Calculated properties

Compound & System & Theory & Remark & Result \\
\hline
Mn interstitial in a-SiO2 & mean over cells' lowest sites & HSE06 on r²SCAN geometries & not checked against measurements; a learned potential made the glass; inside a band & transition level ε(3+/2+) measured from the VBM -0.91 eV \\
zinc monoselenide & interstitial silicon (Si_i) & HSE06 & a lower state may be missing; the guest may have taken a host atom's site; the host's gap may be too narrow; this method missed its lab check & transition level ε(4+/2+) measured from the VBM 0.60 eV; transition level ε(4+/2+) measured down from the CBM 1.82 eV \\